First-principles data

MnN$_2$ (P$\bar{4}$m2, no. 115); r2SCAN; cell volume per atom 12.6 Å³/atom